Simulation summary

ωB97M-V//ωB97X-D3(BJ) run on gaseous NFBr, name: bromofluoronitrogen finished: Br 4p share of the extra electron's orbital in the fragmented anion = 97 %, root-mean-square radius of the extra electron's orbital in the fragmented anion = 1.4 Å
ωB97M-V//ωB97X-D3(BJ) run on gaseous CHFBr2, name: dibromofluoromethane finished: Br 4p share of the extra electron's orbital in the fragmented anion = 91 %, C 2p share of the extra electron's orbital in the fragmented anion = 6 %, root-mean-square radius of the extra electron's orbital in the fragmented anion = 1.8 Å